HSE06 run on Zn3Ga2Se6 (Cm) finished: calculated Eg^dir = 2.16 eV, calculated electronic band gap Eg with SOC included = 2.07 eV, ρ = 5.03 g/cm^3, E_compound − E_competing phases = 20 meV/atom
HSE06+D3 run on AgCuCdGeSe4 (I-4) finished: magnetization M = 0.00 μB per atom
r²SCAN run on Nb3C (Pmmn) finished: ρ = 7.89 g/cm^3, E_compound − E_competing phases = 81 meV/atom, atomization energy per atom = 7.09 eV per atom, DOS at the Fermi level = 0.46 per eV per atom
r²SCAN run on PdAuTl2 intermetallic (P-3m1) finished: elastic shear modulus = 16 GPa, Young's modulus (Y) = 44 GPa
HSE06+D3 run on AlZnSbTe (R3m) finished: calculated VBM–CBM gap = 2.16 eV
r²SCAN+rVV10 run on magnesium indium sulfide (MgIn2S4) (P4_122) finished: ρ = 4.12 g/cm^3, E_compound − E_competing phases = -6 meV/atom, atomization energy per atom = 3.83 eV per atom [observed: MgIn2S4 (spinel, Fd-3m): density 4.132 g/cm³ (X-ray density)]
r²SCAN run on BaZn2O3 (Immm) finished: clamped-ion permittivity ε∞ computed with the r2SCAN functional = 4.36
r²SCAN+rVV10 run on BiSb2Te3 (P-3m1) finished: magnetization M = 0.00 μB per atom
r²SCAN run on Ba8In8O19 (Cm) finished: LTC in the direction of easiest heat flow at 300 K from the phonon Boltzmann equation at the r2SCAN level = 2.16 W/(m·K)
r²SCAN+rVV10 run on thallium copper telluride (TlCu2Te2) (I4/mmm) finished: magnetization M = 0.00 μB per atom
r²SCAN run on sodium uranium oxide (Na5UO5) (C2/m) finished: ρ = 4.60 g/cm^3, E_compound − E_competing phases = -34 meV/atom, atomization energy per atom = 4.62 eV per atom
r²SCAN+rVV10 run on H-LaBO3 (P2_1/m), (11-1) face finished: ionization potential = 6.14 eV